Computed values

Compound; Space group; Functional; Shear modulus [GPa]; Young's modulus [GPa]; Poisson ratio; Density [g/cm³]; Hydrostatic bulk modulus [GPa]; Universal anisotropy index
Ga₂Cu₃Y; Cmmm, no. 65; r2SCAN meta-GGA; 64.7; 164; 0.26; 7.50; 116; 0.09
AuCuLa₂; Amm2, no. 38; r2SCAN meta-GGA; 13.2; 37.0; 0.40; 8.41; 60.3; 3.4
Ir₄ScCa₂Ge₃; P4̄m2, no. 115; r2SCAN meta-GGA; 51.9; 138; 0.33; 9.98; 138; 0.33
GaAg₂BSe₄; I4̄, no. 82; r2SCAN meta-GGA; 15.4; 42.8; 0.39; 5.78; 65.1; 0.81
La3ZnN; Pnma; r²SCAN+rVV10; 27.9; 73.4; 0.32; 6.46; 66.1; 0.13
HgEr; Pm3̄m, no. 221; r2SCAN meta-GGA; 31.6; 83.6; 0.32; 12.5; 78.5; 0.67
RuFe₄Sc; F4̄3m, no. 216; r2SCAN meta-GGA; 88.5; 227; 0.28; 7.50; 174; 0.01
Ca₄As₂S; I4̄2d, no. 122; r2SCAN meta-GGA; 29.2; 72.8; 0.24; 3.30; 47.2; 0.36
BiYOS₂; P4/nmm, no. 129; r²SCAN+rVV10; 32.2; 84.1; 0.31; 5.91; 68.9; 3.5
Hf₂ON₂; P1, no. 1; r2SCAN meta-GGA; 109; 282; 0.29; 10.5; 226; 0.03
Ir₂Mg₂Ge; Immm, no. 71; r2SCAN meta-GGA; 56.5; 148; 0.31; 9.86; 118; 1.2
Ta₂Li₂O₃F₆; P3₁21, no. 152; r2SCAN meta-GGA; 17.6; 47.1; 0.34; 4.70; 47.4; 1.3